- *CH<sub>2</sub>C(CH)C(CH<sub>2</sub>)O + *O → *CH<sub>2</sub>C(C)C(CH<sub>2</sub>)O + *OH on Ru(10-11): RPBE//rev-vdW-DF2 energy barrier measured from the isolated adsorbed reactants 1.45 eV
- reaction MoCp(CO)2(NO)* + O* → MoCp(CO)(NO)* + CO2* on Mo(110): RPBE//rev-vdW-DF2 (remark: only an estimate, as no saddle converged) energy barrier measured from the isolated adsorbed reactants 2.47 eV